Simulation summary

Q: What does r2SCAN give for ordered Ta0.5Nb0.5Ni2Ir in #38?
A: The real part ε1 of the complex permittivity for 633 nm light is 13 and the ε″(633 nm) is 34.

Q: What does r2SCAN give for AgAu6Ga in #123?
A: The real part ε1 of the complex permittivity for 633 nm light is -11 and the ε″(633 nm) is 5.5.

Task: estimate the r2SCAN result for Sc3Zr3CuTe2 in P-62m.
Answer: real part ε1 of the complex permittivity for 633 nm light 0.16 and ε″(633 nm) 18

Q: What does r2SCAN give for Ba2Ni4InSn in #164?
A: The real part ε1 of the complex permittivity for 633 nm light is 0.68 and the ε″(633 nm) is 13.

Q: What does r2SCAN give for Sr2ZnSn3 in #8?
A: The real part ε1 of the complex permittivity for 633 nm light is 8.9 and the ε″(633 nm) is 18.

Q: What does r2SCAN give for Y4Pd12Ga in #229?
A: The real part ε1 of the complex permittivity for 633 nm light is 7.4 and the ε″(633 nm) is 27.

Task: estimate the r2SCAN result for ScHfZnIn in #99.
Answer: real part ε1 of the complex permittivity for 633 nm light 0.17 and ε″(633 nm) 18

Q: What does r2SCAN give for CaMg4Ga2 in Cmmm?
A: The real part ε1 of the complex permittivity for 633 nm light is -12 and the ε″(633 nm) is 22.